Computed values

β-CaB₂H₈ in P4₂/m, Hᵢ (q = 0) center, 44 atoms per supercell by GGA-PBEsol -> maximum host-atom displacement Δr_max 1.570 Å
VW in Fd-3m, neutral V-on-W antisite, 32-atom cell by r²SCAN -> density of states within about 0.4 eV of the Fermi energy 1.012 states/eV per atom
HfSn₂S₃Se₃, V_S (q = 0) center (next to 1 Hf and 2 Sn) in a sheet, 27 atoms per supercell by r²SCAN -> thickness t measured between outermost atomic centres 3.325 Å, average nearest-neighbor outward relaxation at the defect site 0.325 Å, maximum host-atom displacement Δr_max 0.440 Å
Th2S3-type Ti₂O₃, Hf_Ti center (site 2 of 2), 12.5% Hf-doped by HSE -> a-axis lattice constant 7.860 Å, b-axis lattice constant 2.860 Å, c-axis length 8.140 Å, ⟨d_NN⟩ (dopant site, 7-fold coordination) 2.137 Å, ΔV/V (per-atom volumes) 2.943 %
(112̄0)-oriented MgB surface in R3̄m, thickness t = 4.7 Å by HISS -> calculated band gap 0.00 eV
Ti2BN in Cmcm, (100) surface, 6.2 Å film by r²SCAN -> specific surface energy 3.11 J/m^2
(101)-oriented Zr₃RuFe₂ surface in P4/mmm, thickness t = 9.0 Å by HSE -> calculated band gap 0.00 eV
Na₃Sr₃AsSb₂ in P6̄2m by GGA-PBEsol -> ΔH_f -0.84 eV atom⁻¹
Fe₁₃Ge₃ in Pm3̄m, Sc_Fe center (site 1 of 4), 1/26 substitution by r²SCAN -> a-axis lattice constant 5.813 Å, ⟨d_NN⟩ (dopant site, 8-fold coordination) 2.662 Å, ΔV/V (per-atom volumes) 2.566 %
(110)-oriented TiV₅ surface in C2/m, thickness t = 3.6 Å by HSEsol -> calculated band gap 0.00 eV
ScAlO₃ perovskite in Pnma, Mo_Al center, 1/8 substitution by r2SCAN+rVV10 -> net magnetic moment of the simulation cell (spin only) 3 Bohr magnetons, maximum spin magnetic moment on a single atom 1.721 Bohr magnetons
(100)-oriented KNa₂CrO₄ surface in I4̄2m, thickness t = 5.7 Å by PBEsol+DMFT -> calculated band gap 0.00 eV